Computed values

amorphous InGaZnO4 with a low mass density of 5.53 g cm⁻³, O atom (bonded to 1 In and 2 Ga; 3.76 Å from the defect) at interstitial H (charge -1; as a hydroxyl; nearest metals In at 2.6 Å, Ga at 2.6 Å, Ga at 3.1 Å, In at 3.3 Å and Ga at 3.4 Å)
functional: HSE06 on r2SCAN geometries
remark: such values missed their lab check; a learned potential made the glass; metals trap two of the electrons, and in HSE06 such forms are almost never as stable as charge +1; the sign means little, as η is near 1
¹⁷O quadrupole coupling constant (C_Q): -5.37 MHz